{"compound": "isolated neutral Ne–Lu diatomic system", "system": "lowest state found, E(AB) − E(A) − E(B)", "method": "scalar-relativistic r2SCAN", "remark": "not checked against measurements", "energy relative to the separated atoms at R = 0.25 Å [eV]": 6806.2, "energy relative to the separated atoms at R = 0.3 Å [eV]": 4394.6, "energy relative to the separated atoms at R = 0.35 Å [eV]": 2913.3, "energy relative to the separated atoms at R = 0.4 Å [eV]": 2000.0, "energy relative to the separated atoms at R = 0.45 Å [eV]": 1419.6, "energy relative to the separated atoms at R = 0.5 Å [eV]": 1031.9}
{"compound": "isolated neutral Li–Au diatomic system", "system": "lowest state found, E(AB) − E(A) − E(B)", "method": "scalar-relativistic Hartree-Fock", "remark": "not checked against measurements", "energy relative to the separated atoms at R = 0.4 Å [eV]": 747.4, "energy relative to the separated atoms at R = 0.45 Å [eV]": 536.3, "energy relative to the separated atoms at R = 0.5 Å [eV]": 393.0, "energy relative to the separated atoms at R = 0.6 Å [eV]": 223.3, "energy relative to the separated atoms at R = 0.7 Å [eV]": 134.4, "energy relative to the separated atoms at R = 0.8 Å [eV]": 83.71}
{"compound": "an isolated pair of neutral Ca and I atoms", "system": "lowest electronic state found, relative to the separate atoms", "method": "scalar-relativistic Hartree-Fock", "remark": "not checked against measurements", "energy relative to the separated atoms at R = 1.2 Å [eV]": 94.59, "energy relative to the separated atoms at R = 1.3 Å [eV]": 67.11, "energy relative to the separated atoms at R = 1.4 Å [eV]": 48.41, "energy relative to the separated atoms at R = 1.5 Å [eV]": 34.80, "energy relative to the separated atoms at R = 1.6 Å [eV]": 25.06, "energy relative to the separated atoms at R = 1.8 Å [eV]": 12.21}
{"compound": "an isolated pair of neutral Be and Os atoms", "system": "lowest electronic state found, relative to the separate atoms", "method": "scalar-relativistic r2SCAN", "remark": "not checked against measurements", "energy relative to the separated atoms at R = 0.15 Å [eV]": 8885.9, "energy relative to the separated atoms at R = 0.2 Å [eV]": 4894.1, "energy relative to the separated atoms at R = 0.25 Å [eV]": 2979.8, "energy relative to the separated atoms at R = 0.3 Å [eV]": 1949.1, "energy relative to the separated atoms at R = 0.35 Å [eV]": 1328.1, "energy relative to the separated atoms at R = 0.4 Å [eV]": 927.2}
{"compound": "isolated neutral Cl–Bi diatomic system", "system": "lowest state found, E(AB) − E(A) − E(B)", "method": "scalar-relativistic CCSD(T)", "remark": "not checked against measurements; lacks spin-orbit coupling, which matters here", "energy relative to the separated atoms at R = 1 Å [eV]": 178.0, "energy relative to the separated atoms at R = 1.1 Å [eV]": 119.5, "energy relative to the separated atoms at R = 1.2 Å [eV]": 80.85, "energy relative to the separated atoms at R = 1.3 Å [eV]": 54.39, "energy relative to the separated atoms at R = 1.4 Å [eV]": 35.99, "energy relative to the separated atoms at R = 1.5 Å [eV]": 23.16}
{"compound": "isolated neutral Ag–Hf diatomic system", "system": "lowest state found, E(AB) − E(A) − E(B)", "method": "scalar-relativistic r2SCAN", "remark": "not checked against measurements; lacks spin-orbit coupling, which matters here", "energy relative to the separated atoms at R = 1.8 Å [eV]": 5.690, "energy relative to the separated atoms at R = 2 Å [eV]": 1.445, "energy relative to the separated atoms at R = 2.2 Å [eV]": -0.446, "energy relative to the separated atoms at R = 2.4 Å [eV]": -1.261}
{"compound": "isolated neutral Kr–Nb diatomic system", "system": "lowest state found, E(AB) − E(A) − E(B)", "method": "scalar-relativistic ωB97M-V", "remark": "not checked against measurements", "energy relative to the separated atoms at R = 2.2 Å [eV]": 1.597, "energy relative to the separated atoms at R = 2.4 Å [eV]": 0.575, "energy relative to the separated atoms at R = 2.6 Å [eV]": 0.173, "energy relative to the separated atoms at R = 2.8 Å [eV]": 0.039}
{"compound": "isolated neutral B–Mg diatomic system", "system": "lowest state found, E(AB) − E(A) − E(B)", "method": "scalar-relativistic CCSD(T)", "remark": "not checked against measurements", "energy relative to the separated atoms at R = 0.07 Å [eV]": 7905.5, "energy relative to the separated atoms at R = 0.1 Å [eV]": 4724.5, "energy relative to the separated atoms at R = 0.125 Å [eV]": 3322.2, "energy relative to the separated atoms at R = 0.15 Å [eV]": 2445.3, "energy relative to the separated atoms at R = 0.2 Å [eV]": 1467.9, "energy relative to the separated atoms at R = 0.25 Å [eV]": 981.0}
{"compound": "isolated neutral Si–Cu diatomic system", "system": "lowest state found, E(AB) − E(A) − E(B)", "method": "scalar-relativistic MP2", "remark": "not checked against measurements", "energy relative to the separated atoms at R = 0.2 Å [eV]": 7746.6, "energy relative to the separated atoms at R = 0.25 Å [eV]": 4892.0, "energy relative to the separated atoms at R = 0.3 Å [eV]": 3193.9, "energy relative to the separated atoms at R = 0.35 Å [eV]": 2164.8, "energy relative to the separated atoms at R = 0.4 Å [eV]": 1505.6, "energy relative to the separated atoms at R = 0.45 Å [eV]": 1076.4}
{"compound": "isolated neutral Li–In diatomic system", "system": "lowest state found, E(AB) − E(A) − E(B)", "method": "scalar-relativistic PBE0", "remark": "not checked against measurements", "energy relative to the separated atoms at R = 0.35 Å [eV]": 862.8, "energy relative to the separated atoms at R = 0.4 Å [eV]": 609.4, "energy relative to the separated atoms at R = 0.45 Å [eV]": 444.1, "energy relative to the separated atoms at R = 0.5 Å [eV]": 333.1, "energy relative to the separated atoms at R = 0.6 Å [eV]": 200.3, "energy relative to the separated atoms at R = 0.7 Å [eV]": 125.5}
{"compound": "isolated neutral V–Tl diatomic system", "system": "lowest state found, E(AB) − E(A) − E(B)", "method": "scalar-relativistic Hartree-Fock", "remark": "not checked against measurements; lacks spin-orbit coupling, which matters here", "energy relative to the separated atoms at R = 1 Å [eV]": 186.1, "energy relative to the separated atoms at R = 1.1 Å [eV]": 124.3, "energy relative to the separated atoms at R = 1.2 Å [eV]": 84.80, "energy relative to the separated atoms at R = 1.3 Å [eV]": 58.05, "energy relative to the separated atoms at R = 1.4 Å [eV]": 40.12, "energy relative to the separated atoms at R = 1.5 Å [eV]": 27.95}
{"compound": "isolated neutral Xe–Os diatomic system", "system": "lowest state found, E(AB) − E(A) − E(B)", "method": "scalar-relativistic Hartree-Fock", "remark": "not checked against measurements; lacks spin-orbit coupling, which matters here", "energy relative to the separated atoms at R = 2 Å [eV]": 7.631, "energy relative to the separated atoms at R = 2.2 Å [eV]": 4.038, "energy relative to the separated atoms at R = 2.4 Å [eV]": 2.346, "energy relative to the separated atoms at R = 2.6 Å [eV]": 1.517, "energy relative to the separated atoms at R = 2.8 Å [eV]": 1.049, "energy relative to the separated atoms at R = 3 Å [eV]": 0.727}
{"compound": "isolated neutral La–Bi diatomic system", "system": "lowest state found, E(AB) − E(A) − E(B)", "method": "scalar-relativistic r2SCAN", "remark": "not checked against measurements", "energy relative to the separated atoms at R = 0.4 Å [eV]": 9725.1, "energy relative to the separated atoms at R = 0.45 Å [eV]": 6858.4, "energy relative to the separated atoms at R = 0.5 Å [eV]": 4984.7, "energy relative to the separated atoms at R = 0.6 Å [eV]": 2739.4, "energy relative to the separated atoms at R = 0.7 Å [eV]": 1590.4, "energy relative to the separated atoms at R = 0.8 Å [eV]": 976.9}
{"compound": "isolated neutral Mg–Rb diatomic system", "system": "lowest state found, E(AB) − E(A) − E(B)", "method": "scalar-relativistic MP2", "remark": "not checked against measurements", "energy relative to the separated atoms at R = 0.7 Å [eV]": 321.2, "energy relative to the separated atoms at R = 0.8 Å [eV]": 202.1, "energy relative to the separated atoms at R = 0.9 Å [eV]": 135.4, "energy relative to the separated atoms at R = 1 Å [eV]": 94.77, "energy relative to the separated atoms at R = 1.1 Å [eV]": 67.67, "energy relative to the separated atoms at R = 1.2 Å [eV]": 48.53}
{"compound": "isolated neutral Li–Ga diatomic system", "system": "lowest state found, E(AB) − E(A) − E(B)", "method": "scalar-relativistic MP2", "remark": "not checked against measurements", "energy relative to the separated atoms at R = 0.07 Å [eV]": 11313.8, "energy relative to the separated atoms at R = 0.1 Å [eV]": 6625.3, "energy relative to the separated atoms at R = 0.125 Å [eV]": 4621.3, "energy relative to the separated atoms at R = 0.15 Å [eV]": 3366.3, "energy relative to the separated atoms at R = 0.2 Å [eV]": 1924.2, "energy relative to the separated atoms at R = 0.25 Å [eV]": 1180.9}
{"compound": "isolated neutral Te–Au diatomic system", "system": "lowest state found, E(AB) − E(A) − E(B)", "method": "scalar-relativistic r2SCAN", "remark": "not checked against measurements", "energy relative to the separated atoms at R = 1.5 Å [eV]": 35.16, "energy relative to the separated atoms at R = 1.6 Å [eV]": 21.46, "energy relative to the separated atoms at R = 1.8 Å [eV]": 6.656, "energy relative to the separated atoms at R = 2 Å [eV]": 0.457, "energy relative to the separated atoms at R = 2.2 Å [eV]": -1.912, "energy relative to the separated atoms at R = 2.4 Å [eV]": -2.573}
{"compound": "an isolated pair of neutral Li and Nb atoms", "system": "lowest electronic state found, relative to the separate atoms", "method": "scalar-relativistic CCSD(T)", "remark": "not checked against measurements", "energy relative to the separated atoms at R = 1.4 Å [eV]": 4.928, "energy relative to the separated atoms at R = 1.5 Å [eV]": 3.467, "energy relative to the separated atoms at R = 1.6 Å [eV]": 2.555, "energy relative to the separated atoms at R = 1.8 Å [eV]": 0.808, "energy relative to the separated atoms at R = 2 Å [eV]": -0.313}
{"compound": "isolated neutral Rh–Lu diatomic system", "system": "lowest state found, E(AB) − E(A) − E(B)", "method": "scalar-relativistic Hartree-Fock", "remark": "not checked against measurements", "energy relative to the separated atoms at R = 0.35 Å [eV]": 10628.0, "energy relative to the separated atoms at R = 0.4 Å [eV]": 7255.7, "energy relative to the separated atoms at R = 0.45 Å [eV]": 5056.1, "energy relative to the separated atoms at R = 0.5 Å [eV]": 3537.8, "energy relative to the separated atoms at R = 0.6 Å [eV]": 1862.0, "energy relative to the separated atoms at R = 0.7 Å [eV]": 1053.3}
{"compound": "an isolated pair of neutral Zr and Mo atoms", "system": "lowest electronic state found, relative to the separate atoms", "method": "scalar-relativistic ωB97M-V", "remark": "not checked against measurements", "energy relative to the separated atoms at R = 1.3 Å [eV]": 38.37, "energy relative to the separated atoms at R = 1.4 Å [eV]": 21.29, "energy relative to the separated atoms at R = 1.5 Å [eV]": 10.80, "energy relative to the separated atoms at R = 1.6 Å [eV]": 4.608, "energy relative to the separated atoms at R = 1.8 Å [eV]": -0.678, "energy relative to the separated atoms at R = 2 Å [eV]": -2.168}
{"compound": "an isolated pair of neutral V and Sr atoms", "system": "lowest electronic state found, relative to the separate atoms", "method": "scalar-relativistic CCSD(T)", "remark": "not checked against measurements; less sure, as one determinant describes the pair poorly", "energy relative to the separated atoms at R = 1.3 Å [eV]": 35.56, "energy relative to the separated atoms at R = 1.8 Å [eV]": 4.842, "energy relative to the separated atoms at R = 2 Å [eV]": 2.382, "energy relative to the separated atoms at R = 2.2 Å [eV]": 1.311, "energy relative to the separated atoms at R = 2.6 Å [eV]": 0.593}
{"compound": "isolated neutral Ne–Sb diatomic system", "system": "lowest state found, E(AB) − E(A) − E(B)", "method": "scalar-relativistic PBE0", "remark": "not checked against measurements", "energy relative to the separated atoms at R = 3 Å [eV]": 0.112, "energy relative to the separated atoms at R = 3.25 Å [eV]": 0.046}
{"compound": "an isolated pair of neutral Ne and Br atoms", "system": "lowest electronic state found, relative to the separate atoms", "method": "scalar-relativistic r2SCAN", "remark": "not checked against measurements", "energy relative to the separated atoms at R = 2.8 Å [eV]": 0.018}
{"compound": "isolated neutral Mo–Cs diatomic system", "system": "lowest state found, E(AB) − E(A) − E(B)", "method": "scalar-relativistic ωB97M-V", "remark": "not checked against measurements", "energy relative to the separated atoms at R = 1.4 Å [eV]": 56.71, "energy relative to the separated atoms at R = 1.5 Å [eV]": 38.17, "energy relative to the separated atoms at R = 1.6 Å [eV]": 25.52, "energy relative to the separated atoms at R = 1.8 Å [eV]": 11.31, "energy relative to the separated atoms at R = 2 Å [eV]": 4.985, "energy relative to the separated atoms at R = 2.2 Å [eV]": 2.341}
{"compound": "isolated neutral H–K diatomic system", "system": "lowest state found, E(AB) − E(A) − E(B)", "method": "scalar-relativistic Hartree-Fock", "remark": "not checked against measurements", "energy relative to the separated atoms at R = 0.05 Å [eV]": 3926.3, "energy relative to the separated atoms at R = 0.07 Å [eV]": 2517.3, "energy relative to the separated atoms at R = 0.1 Å [eV]": 1509.0, "energy relative to the separated atoms at R = 0.125 Å [eV]": 1069.6, "energy relative to the separated atoms at R = 0.15 Å [eV]": 797.9, "energy relative to the separated atoms at R = 0.2 Å [eV]": 495.2}
{"compound": "isolated neutral C–Os diatomic system", "system": "lowest state found, E(AB) − E(A) − E(B)", "method": "scalar-relativistic Hartree-Fock", "remark": "not checked against measurements; lacks spin-orbit coupling, which matters here", "energy relative to the separated atoms at R = 0.8 Å [eV]": 126.4, "energy relative to the separated atoms at R = 0.9 Å [eV]": 71.88, "energy relative to the separated atoms at R = 1 Å [eV]": 39.78, "energy relative to the separated atoms at R = 1.1 Å [eV]": 21.12, "energy relative to the separated atoms at R = 1.2 Å [eV]": 10.21, "energy relative to the separated atoms at R = 1.3 Å [eV]": 3.933}
{"compound": "an isolated pair of neutral In and I atoms", "system": "lowest electronic state found, relative to the separate atoms", "method": "scalar-relativistic ωB97M-V", "remark": "not checked against measurements", "energy relative to the separated atoms at R = 0.8 Å [eV]": 743.9, "energy relative to the separated atoms at R = 0.9 Å [eV]": 475.3, "energy relative to the separated atoms at R = 1 Å [eV]": 301.4, "energy relative to the separated atoms at R = 1.1 Å [eV]": 192.5, "energy relative to the separated atoms at R = 1.2 Å [eV]": 124.8, "energy relative to the separated atoms at R = 1.3 Å [eV]": 82.18}
{"compound": "isolated neutral Sr–Mo diatomic system", "system": "lowest state found, E(AB) − E(A) − E(B)", "method": "scalar-relativistic MP2", "remark": "not checked against measurements", "energy relative to the separated atoms at R = 0.4 Å [eV]": 4663.6, "energy relative to the separated atoms at R = 0.45 Å [eV]": 3340.0, "energy relative to the separated atoms at R = 0.5 Å [eV]": 2381.8, "energy relative to the separated atoms at R = 0.6 Å [eV]": 1310.4, "energy relative to the separated atoms at R = 0.7 Å [eV]": 786.5, "energy relative to the separated atoms at R = 0.8 Å [eV]": 492.7}
{"compound": "isolated neutral Kr–Hf diatomic system", "system": "lowest state found, E(AB) − E(A) − E(B)", "method": "scalar-relativistic r2SCAN", "remark": "not checked against measurements; lacks spin-orbit coupling, which matters here", "energy relative to the separated atoms at R = 1.1 Å [eV]": 141.9, "energy relative to the separated atoms at R = 1.2 Å [eV]": 94.89, "energy relative to the separated atoms at R = 1.3 Å [eV]": 63.79, "energy relative to the separated atoms at R = 1.4 Å [eV]": 43.45, "energy relative to the separated atoms at R = 1.5 Å [eV]": 29.86, "energy relative to the separated atoms at R = 1.6 Å [eV]": 20.64}
{"compound": "isolated neutral C–Co diatomic system", "system": "lowest state found, E(AB) − E(A) − E(B)", "method": "scalar-relativistic ωB97M-V", "remark": "not checked against measurements", "energy relative to the separated atoms at R = 0.8 Å [eV]": 48.03, "energy relative to the separated atoms at R = 0.9 Å [eV]": 24.92, "energy relative to the separated atoms at R = 1 Å [eV]": 12.21, "energy relative to the separated atoms at R = 1.1 Å [eV]": 4.973, "energy relative to the separated atoms at R = 1.2 Å [eV]": 0.863, "energy relative to the separated atoms at R = 1.3 Å [eV]": -1.317}
{"compound": "isolated neutral Cd–Ir diatomic system", "system": "lowest state found, E(AB) − E(A) − E(B)", "method": "scalar-relativistic ωB97M-V", "remark": "not checked against measurements", "energy relative to the separated atoms at R = 0.4 Å [eV]": 8181.1, "energy relative to the separated atoms at R = 0.45 Å [eV]": 5669.3, "energy relative to the separated atoms at R = 0.5 Å [eV]": 4050.0, "energy relative to the separated atoms at R = 0.6 Å [eV]": 2218.7, "energy relative to the separated atoms at R = 0.7 Å [eV]": 1272.3, "energy relative to the separated atoms at R = 0.8 Å [eV]": 744.7}
{"compound": "isolated neutral Xe–Re diatomic system", "system": "lowest state found, E(AB) − E(A) − E(B)", "method": "scalar-relativistic ωB97M-V", "remark": "not checked against measurements", "energy relative to the separated atoms at R = 0.4 Å [eV]": 8620.7, "energy relative to the separated atoms at R = 0.45 Å [eV]": 5978.2, "energy relative to the separated atoms at R = 0.5 Å [eV]": 4293.1, "energy relative to the separated atoms at R = 0.6 Å [eV]": 2376.8, "energy relative to the separated atoms at R = 0.7 Å [eV]": 1372.6, "energy relative to the separated atoms at R = 0.8 Å [eV]": 818.1}
{"compound": "isolated neutral Cl–W diatomic system", "system": "lowest state found, E(AB) − E(A) − E(B)", "method": "scalar-relativistic LDA", "remark": "not checked against measurements; lacks spin-orbit coupling, which matters here", "energy relative to the separated atoms at R = 1 Å [eV]": 127.5, "energy relative to the separated atoms at R = 1.1 Å [eV]": 80.66, "energy relative to the separated atoms at R = 1.2 Å [eV]": 50.31, "energy relative to the separated atoms at R = 1.3 Å [eV]": 30.63, "energy relative to the separated atoms at R = 1.4 Å [eV]": 17.88, "energy relative to the separated atoms at R = 1.5 Å [eV]": 9.333}